## free-standing 2H-MoS$_{2}$ monolayer containing Se_S next to V_S in the opposite S sublayer
HSE results
remark: not checked against measurements
binding energy (positive if they attract) (between neutral defects): -0.09 eV

## substitutional F on the S sublattice next to an adjacent V_S in the same S sublayer of unsupported monolayer 2H-WS$_{2}$
HSE results
remark: not checked against measurements
binding energy (positive if they attract) (between neutral defects): 0.17 eV

## Mn on W's site beside O on Se's site in free-standing monolayer 2H-WSe$_{2}$
HSE results
remark: not checked against measurements
binding energy (positive if they attract) (between neutral defects): 0.24 eV